{"formula": "BaAg₂BiAs", "sg": "P4/nmm, No. 129", "xc": "HSE", "remark": "doubtful", "D(E) averaged from about 0.2 eV below to about 0.2 eV above E_F [states/eV per atom]": 0.256}